Simulation summary

According to RPA@r2SCAN, CoSiGe (F-43m) has a formation energy referenced to the Fm-3m phases of CoSi2 and CoGe2 of 34.71 meV per atom.